[PET-OMAD-S (machine-learned potential)] Sr2TiN2Br2 (I4/mmm), -1.6% uniaxial strain along [001]: volume = 19.4 Å³ per atom
[MACE-MPA-0 (machine-learned potential)] N3 Sc2 Y1 (No. 164): volume = 12.6 Å³ per atom